Crystal & System & Method & Remark & Result \\
\hline
reaction HfH(cyclo[CCHCHCHCH])CpCl* → HfHCpCl* + cyclo[CCHCHCHCH]* on Hf/N-terminated HfN(100) & - & rev-vdW-DF2 & this method puts whole depositions too far uphill & reaction energy (each species adsorbed separately) 0.64 eV \\
the reaction Ir(acac)(CO)2* + O* → Ir(acac)(CO)* + CO2* on Ir(100) & acac: acetylacetonate & optB88-vdW//rev-vdW-DF2 & this method puts whole depositions too far uphill & reaction energy (each species adsorbed separately) 0.27 eV \\
densified amorphous SiO2 & reaction Si-O + HCl → Si-Cl + H-O of one molecule with one Si-O bond, at one 1.63 Å bond picked as typical, with the attacked Si bonded to 4 O, and the leaving O to 2 Si at an angle of 124° to the bond & rev-vdW-DF2 on r2SCAN+rVV10 geometries & the same calculation in r2SCAN+rVV10 missed its lab check on reaction energies; the glass is a bond-switching model; the attacked bond doesn't fully break & reaction energy (from the free gas and the empty glass, negative if favourable) 1.78 eV \\
the reaction AlBr* → Al* + Br* on Al-terminated D023-ZrAl3(110) & - & RPBE//rev-vdW-DF2 & this method puts whole depositions too far uphill & reaction energy (each species adsorbed separately) -0.30 eV \\